DFT results

Q: What does DFT-HSE06 give for a vacancy on the Hf sublattice (V_Hf) in m-HfO2 (net spin 0 μB at charge -2 and 1 μB at charge -3, in a metastable form at charge -2) (remark: one charge is never the lowest (negative U); the carrier changes its orbital on the way; one vibration describes it poorly; from an extrapolated curve; such barriers missed their lab check, and real ones can be far lower)?
A: The classical capture barrier from the configuration-coordinate curves (electron capture at charge -2) is 0.03 eV and the Marcus capture barrier (electron capture at charge -2) is 0.03 eV.

Task: estimate the DD-r2SCAN result for interstitial Si in beta-Si3N4 (space group P63/m) (net spin 1 μB at charge -1 and 0 μB at charge -2) (remark: such barriers missed their lab check, and real ones can be far lower).
Answer: classical capture barrier from the configuration-coordinate curves (electron capture at charge -1) 0.43 eV and Marcus capture barrier (electron capture at charge -1) 0.02 eV